{"compound": "InScN₂", "space_group": "I4₁/amd, tetragonal", "system": "-0.75% biaxial strain in the (001) plane", "method": "PBEsol on HSE06 bands + SOC", "remark": "doubtful", "hole mobility at 300 K (mean over directions) [cm²/(V s)]": 109.4, "hole mobility at 300 K (in the strained plane, on average) [cm²/(V s)]": 162.7, "hole mobility at 300 K (normal to the strained plane) [cm²/(V s)]": 2.814}
{"compound": "wurtzite GaP", "system": "-0.8% uniaxial strain along [11-20]", "method": "PBEsol on HSE06 bands + SOC", "hole mobility at 300 K (mean over directions) [cm²/(V s)]": 339.9, "hole mobility at 300 K (along the stress) [cm²/(V s)]": 636.0, "hole mobility at 300 K (across the stress, on average) [cm²/(V s)]": 191.8, "expt.": "unstrained GaP (zincblende, F-43m): hole mobility = 150 cm²/(V s) (300 K)"}
{"compound": "TiSi2C3", "space_group": "P3m1", "method": "PBEsol on HSE06 bands + SOC", "hole mobility at 300 K (mean over directions) [cm²/(V s)]": 97.07, "hole mobility at 300 K (in the basal plane) [cm²/(V s)]": 127.0, "hole mobility at 300 K (along c) [cm²/(V s)]": 37.24}
{"compound": "ZnBeTe₂", "space_group": "P-4m2, tetragonal", "method": "PBEsol on HSE06 bands + SOC", "hole mobility at 300 K (mean over directions) [cm²/(V s)]": 237.2, "hole mobility at 300 K (in the basal plane) [cm²/(V s)]": 256.4, "hole mobility at 300 K (along c) [cm²/(V s)]": 198.8, "hole mobility at 300 K (along the stress) [cm²/(V s)]": 198.8, "hole mobility at 300 K (across the stress, on average) [cm²/(V s)]": 256.4}
{"compound": "B₃NP₂", "space_group": "Imm2, orthorhombic", "system": "+1.5% uniaxial strain along [010]", "method": "PBEsol on HSE06 bands + SOC", "remark": "doubtful", "hole mobility at 300 K (mean over directions) [cm²/(V s)]": 705.9, "hole mobility at 300 K (across the stress, on average) [cm²/(V s)]": 939.4}
{"compound": "PtSnS₄", "space_group": "P-3m1, trigonal", "method": "PBEsol on HSE06 bands + SOC", "remark": "doubtful", "hole mobility at 300 K (mean over directions) [cm²/(V s)]": 14.89, "hole mobility at 300 K (in the basal plane) [cm²/(V s)]": 13.42, "hole mobility at 300 K (along c) [cm²/(V s)]": 17.82}
{"compound": "AuLiH₂", "space_group": "R-3m, rhombohedral", "system": "+3% uniaxial strain along [0001]", "method": "PBEsol on HSE06 bands + SOC", "remark": "doubtful", "hole mobility at 300 K (mean over directions) [cm²/(V s)]": 596.8, "hole mobility at 300 K (along the stress) [cm²/(V s)]": 124.4, "hole mobility at 300 K (across the stress, on average) [cm²/(V s)]": 833.0}
{"compound": "2H-MoTe2", "space_group": "P63/mmc", "system": "+1% biaxial strain in the (0001) plane", "method": "PBEsol on HSE06 bands + SOC", "hole mobility at 300 K (mean over directions) [cm²/(V s)]": 94.76, "hole mobility at 300 K (in the strained plane, on average) [cm²/(V s)]": 114.0, "hole mobility at 300 K (normal to the strained plane) [cm²/(V s)]": 56.37}
{"compound": "half-Heusler TiPtGe", "space_group": "F-43m", "method": "PBEsol on HSE06 bands + SOC", "remark": "doubtful: the result may have an error that comes from the set-up or the analysis", "hole mobility at 300 K (mean over directions) [cm²/(V s)]": 85.83, "hole mobility at 300 K (in the strained plane, on average) [cm²/(V s)]": 85.83, "hole mobility at 300 K (normal to the strained plane) [cm²/(V s)]": 85.83}
{"compound": "SiP", "space_group": "R3m", "system": "at 1 GPa", "method": "PBEsol on HSE06 bands + SOC", "remark": "doubtful", "hole mobility at 300 K (mean over directions) [cm²/(V s)]": 370.0, "hole mobility at 300 K (along c) [cm²/(V s)]": 783.3}
{"compound": "Sc2InAlN4", "space_group": "C2/m", "system": "-1.6% uniaxial strain along [100]", "method": "PBEsol on HSE06 bands + SOC", "remark": "doubtful", "hole mobility at 300 K (mean over directions) [cm²/(V s)]": 80.96, "hole mobility at 300 K (across the stress, on average) [cm²/(V s)]": 37.45}
{"compound": "GaInS₂", "space_group": "R3m, rhombohedral", "system": "-3% biaxial strain in the (0001) plane", "method": "PBEsol on HSE06 bands + SOC", "hole mobility at 300 K (mean over directions) [cm²/(V s)]": 39.79, "hole mobility at 300 K (in the strained plane, on average) [cm²/(V s)]": 7.654, "hole mobility at 300 K (normal to the strained plane) [cm²/(V s)]": 104.1}